formula & space group & case & theory & remark & result \\
\hline
monoclinic HfO2 & P21/c & Fe on Hf's site, net spin 5 μB at charge +1 and 4 μB at charge 0 & DD-r²SCAN & the spin is unsure; a lower electronic state was found; the host also self-traps holes; such values missed their lab check & vertical hole photoionization energy of the defect in charge state +1 2.51 eV \\
α-Al$_{2}$O$_{3}$ & R-3c & Os$_{Al}$ defect, spin state with total moment 1 μB for defect charge 0 and 0 μB for defect charge -1 & DD-r²SCAN & such values missed their lab check & vertical emission energy for radiative electron capture at charge state 0 2.99 eV; Franck-Condon photoionization energy for electron release from charge -1 5.33 eV; vertical luminescence energy for valence-band hole capture, initial defect charge -1 4.82 eV; vertical hole photoionization energy of the defect in charge state 0 7.16 eV \\
Mo segregated to the Σ11 (113)[1-10] symmetric tilt GB in face-centred cubic Ir & - & replacing Ir, 1.17 solute atoms per nm² & PBEsol + SOC + Landauer transport & the same calculation in r2SCAN missed its lab check on pure metals' clean boundaries; the solute hardly binds there; the solute's site lies off the boundary plane; may not be converged & change in specific resistance relative to the clean grain boundary 0.061 fΩ m²; specific resistance (resistance × area) 0.389 fΩ m²; average reflection probability R 43.0 %; specific Landauer conductance (per unit area) 1.105 ×10¹⁵ S/m² \\
amorphous SiO$_{2}$ with 4.1 OH per 100 Å² of surface & - & reaction O-H* + Ta(NMe2)5 → O-Ta(NMe2)4* + HNMe2 (Ta(NMe2)5 = pentakis(dimethylamido)tantalum) at a full inhibitor layer of acetic acid (bound by AcOH + OH* → C2H3O2* + H2O; 3.4 per nm²), less one molecule per cell,, 1.45 nm² supercell & rev-vdW-DF2//r²SCAN+rVV10 & not checked against measurements; one patch of a glass that a learned potential made; the slab has a lower form & reaction energy to the adsorbed products, relative to the separated reactants -0.37 eV; energy of the separated products relative to the separated reactants -1.13 eV \\
Si adatom on Ru/Si-terminated Pnma Ru2Si(010) & - & surface reconstruction not considered & DFT (r2SCAN) & this method missed its lab check on pure metals' adatoms; this ideal face wouldn't be stable in equilibrium & hopping barrier along [100] 0.61 eV; migration energy perpendicular to [100] 1.58 eV \\
single I-for-Zr substitution 4.6 Å under the terminating Si plane of ZrSi$_{2}$(021) & - & axes c < a < b, I relaxes off the site & BEEF-vdW on rescaled rev-vdW-DF2 geometries & the same calculation in rev-vdW-DF2 missed its lab check on pure metals; a host atom moved far off its site & formation energy of substitutional I on the Zr site relative to HI(g) − 1/2 H$_{2}$(g) and Zr(s) 5.87 eV \\
fourth transition state in the aqueous cleavage of the Ge-O bond of Ge(OH)F2-OGe(OH)3 (a cluster model of GeO2) by water & - & 3 further explicit waters, in pure water, associative path; at this point: H transfer & B3LYP-D4/C-PCM & - & germanium–oxygen separation along the bond to the leaving group 1.953 angstrom; imag. freq. (abs. value) 511 1/cm \\
free-standing (111) slab of polar orthorhombic (Pca21) Hf$_{0.5}$Zr$_{0.5}$O$_{2}$ with 5 cation layers & - & polar c axis, alternating Hf/Zr planes, F⁻ and H⁺ added to the positive and negative faces respectively, 1 of each per 45 Å² surface cell & r²SCAN on r²SCAN+rVV10 geometries & not checked against measurements; sensitive to the arrangement of H & vacuum level difference between the polar faces (positive minus negative) 1.19 eV \\
surface reaction H$_{2}$(ad) → 2 H(ad) on Rh(111) with coadsorbed CH$_{2}$CHCH$_{2}$ (2.0 nm⁻²) & - & surface cell area 1.01 nm² & harmonic transition-state theory on r²SCAN+rVV10//rev-vdW-DF2 & the same calculation in rev-vdW-DF2 missed its lab check on clean surfaces' barriers; the slab's lower magnetic state isn't used & log10 of the reverse rate coefficient in s⁻¹ per surface site at 300 °C, for unit coverages of the reacting species 7.7; log10 γ (reaction probability per gas-phase collision with the surface, no blocking by the layer, 300 °C) 0.0 \\
Mg and Ta co-doped wurtzite AlN (16.7% and 8.33% of cation sites, respectively) & - & stress-free, Al$_{36}$Mg$_{8}$Ta$_{4}$N$_{48}$ SQS supercell, one configuration & DFT (r2SCAN) & - & ε$_{11}$^S (static, ⊥ c) 8.51; ε$_{zz}$ (static, z ∥ c) at constant strain 10.34 \\
SiC & P6$_{3}$mc & recoil event initiated on the silicon sublattice, polytype 4H, site: one of the inequivalent positions, coordination: 4 C, cell: 192 atoms at 0 K, recoil direction: [0.83 -1 0.17 -0.06], angle to bonded-neighbor direction: 51°, impact parameter: 0.6 Å to C lying 3.6 Å ahead, recoil energy: 51.4 eV, one run & PBEsol on r²SCAN geometries & not checked against measurements & maximum potential energy along the trajectory relative to the perfect crystal 37.81 eV \\
gas-phase dissociative electron attachment e⁻ + Mg(SMe)2 → Mg(SMe) + SMe⁻ & - & - & B2GP-PLYP-D3(BJ)//ωB97X-D3(BJ) & not checked against measurements & E$_{th}$ (thermochemical, 0 K) 1.41 eV \\